Computed values

When the band of the symmetric C-H stretch of CH3 bonded to N (5 modes per cell) at the reacting site after the step La-O-H* + Hf(NMe2)4 → La-O-Hf(NMe2)3* + HNMe2 (earlier: LaCp3 binds at O-H and loses Cp as CpH, then H2O replaces the grafted group's Cp with OH, releasing CpH (twice)) on hydroxylated α-cristobalite SiO2(101) (single silanols, 4.9 OH/nm²) (1.6 nm² cell) is calculated with r²SCAN+rVV10 (remark: not checked against measurements; other bonds also changed, which the equation doesn't show; the product may have lower forms), the infrared intensity I_⊥ (per cell, field perpendicular to the surface plane) is 97 km/mol.